Simulation summary

Q: What does transition-state theory on r2SCAN+rVV10 give for the reaction Mo(CO)6 → Mo(CO)5* + CO on (-111) facet of monoclinic HfO₂ bearing 2.3 terminal and 2.3 bridging hydroxyl (OH) groups per square nanometer (1.31 nm² supercell, gas pressure 10 Pa) (remark: this method missed its lab check on sticking probabilities; with estimated vibrations)?
A: The log₁₀ of the net reaction rate per surface site (s⁻¹) at 150 °C, side reactions ignored is -5.2, the log₁₀ of the net reaction rate per surface site (s⁻¹) at 250 °C, side reactions ignored is -4.3, the log₁₀ of the net reaction rate per surface site (s⁻¹) at 350 °C, side reactions ignored is -3.7 and the log₁₀ of the net reaction rate per surface site (s⁻¹) at 450 °C, side reactions ignored is -3.2.

Task: estimate the ωB97M-V//r2SCAN+rVV10 result for tetrakis(ethylmethylamido)hafnium adsorbed on low-cristobalite SiO₂(101) carrying 4.9 single (non-geminal) silanols per nm² (1.63 nm² supercell) (remark: not checked against measurements).
Answer: non-dissociative adsorption energy (negative if bound) -1.12 eV